compound	symmetry	case	functional	remark	log10 of the vacancy concentration per host atom required to trap 50% of the P at 100 °C	log10 of the vacancy concentration per host atom required to trap 50% of the P at 400 °C	log10 of the vacancy concentration per host atom required to trap 50% of the P at 800 °C
TiAlN2	I4_1/amd	V_N–P complex	RPBE on rescaled r²SCAN geometries	not checked against measurements; the small cell strains the interstitial, raising its energy	-75.8	-42.0	-26.3